{"compound": "fluorinated wurtzite-phase ZnO(10-10) carrying 11.9 F/nm²", "system": "surface Zn atom (bonded to 2 F and O, and to Cl of the adsorbate; 1.3 Å below the adsorbate-free surface's top heavy atom) beside reacted BCl3 (split into BCl2 (on O) and Cl (on Zn)), coverage 0.75 × 10¹⁴ cm⁻²", "method": "PBEsol ΔSCF on r²SCAN+rVV10 geometries", "remark": "its lab check passed, but had no case like this; the surface is metastable, as it has a lower form; other products may be lower", "ΔE_B(Zn 2p3/2) relative to the substrate line [eV]": 0.58}
{"compound": "(0001) face of ruthenium with 25% of its hcp hollows filled by oxygen in a 2×2 superstructure", "system": "Zn atom (in C2H5Zn; bonded to C, and to 3 Ru of the surface) of reacted ZnEt2 (split into C2H5Zn (on Ru) and C2H5 (on Ru)), coverage 0.57 × 10¹⁴ cm⁻²", "method": "r²SCAN ΔSCF on r²SCAN+rVV10 geometries", "remark": "not checked against measurements; other products may be lower", "work-function-corrected Zn 2p3/2 core-level shift relative to Zn bonded to 2 C in gaseous ZnEt2 (adsorbate-free surface Φ added) [eV]": -2.06, "initial-state part of the Zn 2p3/2 shift (relative to Zn bonded to 2 C in gaseous ZnEt2, after adding the adsorbate-free surface's work function) [eV]": 0.96, "final-state (screening) part of the Zn 2p3/2 shift (relative to Zn bonded to 2 C in gaseous ZnEt2, after adding the adsorbate-free surface's work function) [eV]": -3.02}
{"compound": "bare zinc-blende ZnS(110)", "system": "surface Zn atom (bonded to 3 S, and to Br of the adsorbate; 0.1 Å below the adsorbate-free surface's top heavy atom) beside reacted HBr (split into Br (on Zn) and H (on S)), coverage 0.82 × 10¹⁴ cm⁻²", "method": "PBEsol ΔSCF on r²SCAN+rVV10 geometries", "remark": "its lab check passed, but had no case like this; other products may be lower", "ΔE_B(Zn 2p3/2) relative to the substrate line [eV]": -0.43}